Computed values

[r2SCAN meta-GGA] Fe3Ti on amorphous Al2O3 (remark: a learned potential made the glass): electrode work function (WF) after interface cleavage = 3.560 eV, unrelaxed W_sep = 3.046 J m⁻²
[r2SCAN meta-GGA] largely disordered Zn₃Zr in contact with amorphous ZrO₂, with 4.5 interfacial O atoms per nm² (remark: a learned potential made the glass): electrode work function (WF) after interface cleavage = 4.605 eV
[r2SCAN meta-GGA] largely disordered Au₃Zr in contact with amorphous Al₂O₃, with 2 interfacial O atoms per nm² (remark: a learned potential made the glass): electrode work function (WF) after interface cleavage = 4.386 eV, unrelaxed W_sep = 2.840 J m⁻²
[r2SCAN meta-GGA] Tc₃Nb in contact with amorphous Al₂O₃ (remark: a learned potential made the glass): electrode work function (WF) after interface cleavage = 4.119 eV, unrelaxed W_sep = 2.401 J m⁻²
[r2SCAN meta-GGA] crystalline NbTiC₂ in contact with amorphous Al₂O₃ (remark: a learned potential made the glass): electrode work function (WF) after interface cleavage = 3.638 eV, unrelaxed W_sep = 1.161 J m⁻²
[r2SCAN meta-GGA] largely disordered BeTa in contact with amorphous HfO₂, with 4.5 interfacial O atoms per nm² (remark: a learned potential made the glass): electrode work function (WF) after interface cleavage = 4.530 eV
[r2SCAN meta-GGA] largely disordered BaPt in contact with amorphous ZrO₂, with 2 interfacial O atoms per nm² (remark: a learned potential made the glass): electrode work function (WF) after interface cleavage = 2.794 eV, unrelaxed W_sep = 2.860 J m⁻²
[r2SCAN meta-GGA] crystalline Cr3Au on amorphous Al2O3 (remark: a learned potential made the glass): electrode work function (WF) after interface cleavage = 4.175 eV, unrelaxed W_sep = 2.185 J m⁻²
[r2SCAN meta-GGA] AlBa on amorphous ZrO2 (remark: a learned potential made the glass): electrode work function (WF) after interface cleavage = 2.284 eV, unrelaxed W_sep = 2.115 J m⁻²
[r2SCAN meta-GGA] crystalline HfTa in contact with amorphous Al₂O₃, with 7 interfacial O atoms per nm² (remark: a learned potential made the glass): electrode work function (WF) after interface cleavage = 4.180 eV, unrelaxed W_sep = 2.130 J m⁻²
[r2SCAN meta-GGA] crystalline Hf₃ZrN₄ in contact with amorphous Al₂O₃ (remark: a learned potential made the glass): electrode work function (WF) after interface cleavage = 4.711 eV, unrelaxed W_sep = 0.885 J m⁻²
[r2SCAN meta-GGA] crystalline TaZrC₂ in contact with amorphous HfO₂ (remark: a learned potential made the glass): electrode work function (WF) after interface cleavage = 3.255 eV, unrelaxed W_sep = 1.835 J m⁻²
[r2SCAN meta-GGA] crystalline WYN₂ in contact with amorphous ZrO₂, with 4.5 interfacial O atoms per nm² (remark: a learned potential made the glass): electrode work function (WF) after interface cleavage = 4.201 eV
[r2SCAN meta-GGA] Re on amorphous ZrO2 (remark: a learned potential made the glass): electrode work function (WF) after interface cleavage = 4.546 eV, unrelaxed W_sep = 3.048 J m⁻²
[r2SCAN meta-GGA] crystalline TiZrN₂ in contact with amorphous HfO₂ (remark: a learned potential made the glass): electrode work function (WF) after interface cleavage = 2.461 eV, unrelaxed W_sep = 2.073 J m⁻²
[r2SCAN meta-GGA] largely disordered Be₃Nb in contact with amorphous HfO₂, with 2 interfacial O atoms per nm² (remark: a learned potential made the glass): electrode work function (WF) after interface cleavage = 4.185 eV, unrelaxed W_sep = 3.196 J m⁻²
[r2SCAN meta-GGA] crystalline Ta3HfC4 on amorphous ZrO2 with 2 O/nm² between them (remark: a learned potential made the glass): electrode work function (WF) after interface cleavage = 5.386 eV, unrelaxed W_sep = 3.908 J m⁻²
[r2SCAN meta-GGA] crystalline AgCu on amorphous HfO2 (remark: a learned potential made the glass): electrode work function (WF) after interface cleavage = 4.350 eV, unrelaxed W_sep = 0.724 J m⁻²
[r2SCAN meta-GGA] crystalline Nb₃TaC₄ in contact with amorphous Al₂O₃, with 7 interfacial O atoms per nm² (remark: a learned potential made the glass): electrode work function (WF) after interface cleavage = 5.189 eV
[r2SCAN meta-GGA] crystalline HfTa in contact with amorphous ZrO₂, with 2 interfacial O atoms per nm² (remark: a learned potential made the glass): electrode work function (WF) after interface cleavage = 4.261 eV, unrelaxed W_sep = 3.591 J m⁻²
[r2SCAN meta-GGA] Tc₃Ni in contact with amorphous ZrO₂ (remark: a learned potential made the glass): electrode work function (WF) after interface cleavage = 4.343 eV, unrelaxed W_sep = 2.379 J m⁻²
[r2SCAN meta-GGA] crystalline Ta in contact with amorphous HfO₂ (remark: a learned potential made the glass): electrode work function (WF) after interface cleavage = 4.710 eV, unrelaxed W_sep = 3.428 J m⁻²
[r2SCAN meta-GGA] crystalline Ru3Rh on amorphous ZrO2 with 2 O/nm² between them (remark: a learned potential made the glass): electrode work function (WF) after interface cleavage = 5.429 eV, unrelaxed W_sep = 1.578 J m⁻²
[r2SCAN meta-GGA] crystalline Hf₃WN₄ in contact with amorphous Al₂O₃, with 4.5 interfacial O atoms per nm² (remark: a learned potential made the glass): electrode work function (WF) after interface cleavage = 5.510 eV
[r2SCAN meta-GGA] crystalline TiWN₂ in contact with amorphous HfSiO₄ (remark: a learned potential made the glass): electrode work function (WF) after interface cleavage = 3.149 eV, unrelaxed W_sep = 1.362 J m⁻²
[r2SCAN meta-GGA] crystalline NiW in contact with amorphous ZrO₂, with 2 interfacial O atoms per nm² (remark: a learned potential made the glass): electrode work function (WF) after interface cleavage = 4.950 eV, unrelaxed W_sep = 3.117 J m⁻²
[r2SCAN meta-GGA] largely disordered CaPt in contact with amorphous Al₂O₃, with 2 interfacial O atoms per nm² (remark: a learned potential made the glass): electrode work function (WF) after interface cleavage = 3.042 eV, unrelaxed W_sep = 3.205 J m⁻²
[r2SCAN meta-GGA] Nb₃Mo in contact with amorphous HfO₂ (remark: a learned potential made the glass): electrode work function (WF) after interface cleavage = 3.842 eV, unrelaxed W_sep = 3.044 J m⁻²
[r2SCAN meta-GGA] crystalline AlNb on amorphous ZrO2 with 7 O/nm² between them (remark: a learned potential made the glass): electrode work function (WF) after interface cleavage = 4.517 eV, unrelaxed W_sep = 2.715 J m⁻²
[r2SCAN meta-GGA] BaPt in contact with amorphous HfO₂ (remark: a learned potential made the glass): electrode work function (WF) after interface cleavage = 2.304 eV, unrelaxed W_sep = 1.867 J m⁻²